Simulation summary

trigonal Ca-Mg-Pd-Ga compound CaMgPd₂Ga₂ (space group P3̄m1)
functional: DFT (r2SCAN)
Vzz(Ca): -1.13 ×10²¹ V/m²
EFG asymmetry (Ca): 0.00
Ca NQCC (absolute value): 1.11 MHz
maximum calcium nuclear quadrupole resonance (NQR) frequency: 0.238 MHz
Vzz(Mg): 1.02 ×10²¹ V/m²
EFG asymmetry (Mg): 0.00

tetragonal Hf-Ti-Pd compound HfTi₃Pd₂ (space group P4mm)
functional: DFT (r2SCAN)
Vzz(Hf): 4.98 ×10²¹ V/m²
EFG asymmetry (Hf): 0.00
Hf NQCC (absolute value): 406 MHz
maximum hafnium nuclear quadrupole resonance (NQR) frequency: 87.0 MHz

tetragonal Ti-Cu-Ga compound Ti₂CuGa₂ (space group P4/mbm)
functional: DFT (r2SCAN)
Vzz(Ti): -3.61 ×10²¹ V/m²
EFG asymmetry (Ti): 0.27
Ti NQCC (absolute value): 21.5 MHz
maximum titanium nuclear quadrupole resonance (NQR) frequency: 4.58 MHz
Vzz(Cu): -1.91 ×10²¹ V/m²
EFG asymmetry (Cu): 0.00

monoclinic Br₄I₂Tl₂U (space group C2/m)
functional: r²SCAN+U
Vzz(Br): 5.12 ×10²¹ V/m²
EFG asymmetry (Br): 0.15
Br NQCC (absolute value): 38.2 MHz
maximum bromine nuclear quadrupole resonance (NQR) frequency: 19.2 MHz

α-molybdenum(VI) oxide
functional: r²SCAN+rVV10
Vzz(Mo): 5.86 ×10²¹ V/m²
EFG asymmetry (Mo): 0.45
Mo NQCC (absolute value): 3.12 MHz
maximum molybdenum nuclear quadrupole resonance (NQR) frequency: 0.901 MHz

tetragonal V-Mo-Ru compound V₃MoRu₂ (space group P4/mmm)
functional: DFT (r2SCAN)
Vzz(Mo): 6.58 ×10²¹ V/m²
EFG asymmetry (Mo): 0.00
Mo NQCC (absolute value): 3.50 MHz
maximum molybdenum nuclear quadrupole resonance (NQR) frequency: 1.05 MHz
Vzz(Ru): -2.86 ×10²¹ V/m²
EFG asymmetry (Ru): 0.00

tetragonal V-Cr-Mn compound VCr₂Mn (space group I4/mmm)
functional: DFT (r2SCAN)
Vzz(V): -0.26 ×10²¹ V/m²
EFG asymmetry (V): 0.00
V NQCC (absolute value): 0.326 MHz
maximum vanadium nuclear quadrupole resonance (NQR) frequency: 0.070 MHz
Vzz(Mn): -1.72 ×10²¹ V/m²
EFG asymmetry (Mn): 0.00

rhombohedral Cu-Au-Zn-Sn compound CuAu₄Zn₂Sn (space group R3̄m)
functional: DFT (r2SCAN)
Vzz(Cu): -0.44 ×10²¹ V/m²
EFG asymmetry (Cu): 0.00
Cu NQCC (absolute value): 2.33 MHz
maximum copper nuclear quadrupole resonance (NQR) frequency: 1.16 MHz
Vzz(Zn): 4.31 ×10²¹ V/m²
EFG asymmetry (Zn): 0.00

Sr2Ni3CuAs4 (space group P-4m2)
functional: DFT (r2SCAN)
Vzz(Sr): 1.13 ×10²¹ V/m²
EFG asymmetry (Sr): 0.64
Sr NQCC (absolute value): 8.34 MHz
maximum strontium nuclear quadrupole resonance (NQR) frequency: 1.34 MHz
Vzz(Cu): 0.62 ×10²¹ V/m²
EFG asymmetry (Cu): 0.00

C2H10CdCl4N2 (space group P21/c)
functional: r²SCAN+rVV10
Vzz(N): 2.34 ×10²¹ V/m²
EFG asymmetry (N): 0.11
N NQCC (absolute value): 1.16 MHz
maximum nitrogen nuclear quadrupole resonance (NQR) frequency: 0.898 MHz
Vzz(Cd): -5.17 ×10²¹ V/m²
EFG asymmetry (Cd): 0.16

rhombohedral K₄Ac₃NpTe₈ (potassium actinium neptunium telluride) (space group R3̄m)
functional: r²SCAN+rVV10
Vzz(Ac): 5.40 ×10²¹ V/m²
EFG asymmetry (Ac): 0.38

orthorhombic Sc-Zr-Ir compound Sc₅ZrIr₆ (space group Immm)
functional: DFT (r2SCAN)
Vzz(Zr): 1.18 ×10²¹ V/m²
EFG asymmetry (Zr): 0.34
Zr NQCC (absolute value): 5.00 MHz
maximum zirconium nuclear quadrupole resonance (NQR) frequency: 1.47 MHz

Sc3NiGe3 (space group C2/m)
functional: DFT (r2SCAN)
Vzz(Ni): -2.38 ×10²¹ V/m²
EFG asymmetry (Ni): 0.89
Ni NQCC (absolute value): 9.31 MHz
maximum nickel nuclear quadrupole resonance (NQR) frequency: 5.23 MHz

Sn4Bi (space group P21/c)
functional: r²SCAN+rVV10
Vzz(Bi): 15.2 ×10²¹ V/m²
EFG asymmetry (Bi): 0.51
Bi NQCC (absolute value): 155 MHz
maximum bismuth nuclear quadrupole resonance (NQR) frequency: 25.3 MHz

tetragonal CsRb₂VSe₄ (cesium rubidium vanadium selenide) (space group I4̄2m)
functional: r²SCAN+rVV10
Vzz(Cs): -13.0 ×10²¹ V/m²
EFG asymmetry (Cs): 0.00
Cs NQCC (absolute value): 1.08 MHz
maximum cesium nuclear quadrupole resonance (NQR) frequency: 0.230 MHz
Vzz(Rb): -7.39 ×10²¹ V/m²
EFG asymmetry (Rb): 0.18

(NH4)3KCu2Cl8·4H2O (space group P-4)
functional: r²SCAN+U+rVV10
Vzz(K): 0.044 ×10²¹ V/m²
EFG asymmetry (K): 0.00
K NQCC (absolute value): 0.064 MHz
maximum potassium nuclear quadrupole resonance (NQR) frequency: 0.032 MHz
Vzz(Cu): -16.1 ×10²¹ V/m²
EFG asymmetry (Cu): 0.18

tetragonal Ti-Cu-Al compound TiCuAl₂ (space group P4/mmm)
functional: DFT (r2SCAN)
Vzz(Ti): 0.31 ×10²¹ V/m²
EFG asymmetry (Ti): 0.00
Ti NQCC (absolute value): 1.88 MHz
maximum titanium nuclear quadrupole resonance (NQR) frequency: 0.403 MHz
Vzz(Cu): 3.48 ×10²¹ V/m²
EFG asymmetry (Cu): 0.00

tetragonal Bi₂La₄Si (space group I4̄2d)
functional: r²SCAN+rVV10
Vzz(La): 7.02 ×10²¹ V/m²
EFG asymmetry (La): 0.96
La NQCC (absolute value): 34.9 MHz
maximum lanthanum nuclear quadrupole resonance (NQR) frequency: 6.75 MHz
Vzz(Si): 2.44 ×10²¹ V/m²
EFG asymmetry (Si): 0.00

trigonal TlAgTiF₆ (thallium silver titanium fluoride) (space group P3)
functional: DFT (r2SCAN)
Vzz(Tl): 1.32 ×10²¹ V/m²
EFG asymmetry (Tl): 0.00
Vzz(Ag): 3.18 ×10²¹ V/m²
EFG asymmetry (Ag): 0.00
Vzz(Ti): 0.48 ×10²¹ V/m²
EFG asymmetry (Ti): 0.00

Tb2Cu2In (space group P4/mbm)
functional: DFT (r2SCAN)
Vzz(Cu): 4.93 ×10²¹ V/m²
EFG asymmetry (Cu): 0.60
Cu NQCC (absolute value): 26.2 MHz
maximum copper nuclear quadrupole resonance (NQR) frequency: 13.9 MHz
Vzz(In): 9.89 ×10²¹ V/m²
EFG asymmetry (In): 0.00

La4Rh3Zn (space group Pmm2)
functional: DFT (r2SCAN)
Vzz(Zn): 6.26 ×10²¹ V/m²
EFG asymmetry (Zn): 0.50
Zn NQCC (absolute value): 18.5 MHz
maximum zinc nuclear quadrupole resonance (NQR) frequency: 5.31 MHz

BaMg2Si (space group P4/nmm)
functional: DFT (r2SCAN)
Vzz(Ba): 9.68 ×10²¹ V/m²
EFG asymmetry (Ba): 0.00
Ba NQCC (absolute value): 55.2 MHz
maximum barium nuclear quadrupole resonance (NQR) frequency: 27.6 MHz
Vzz(Si): 2.61 ×10²¹ V/m²
EFG asymmetry (Si): 0.00

orthorhombic MnRh₂As (manganese rhodium arsenide) (space group Immm)
functional: DFT (r2SCAN)
Vzz(As): 13.3 ×10²¹ V/m²
EFG asymmetry (As): 0.47
As NQCC (absolute value): 100 MHz
maximum arsenic nuclear quadrupole resonance (NQR) frequency: 51.9 MHz

monoclinic Dy₂CoGe₂ (dysprosium cobalt germanide) (space group C2/m)
functional: DFT (r2SCAN)
Vzz(Co): 5.45 ×10²¹ V/m²
EFG asymmetry (Co): 0.96
Co NQCC (absolute value): 55.3 MHz
maximum cobalt nuclear quadrupole resonance (NQR) frequency: 10.7 MHz